Calculated properties

Compound, Space group, System, Method, Remark, Result
Pd14ZnAs, Amm2, "neutral Zn-on-Pd antisite (site 1 of 7), 32-atom cell, from the pure elements", HSE06, doubtful: it includes the strain energy of another functional's geometry, defect formation energy -1.77 eV
cubic cadmium(II) selenide, "F4̄3m, cubic", "(110)-oriented surface, 4.3 Å thick", PET-OMat-S (machine-learned potential), -, surface energy 0.21 J/m2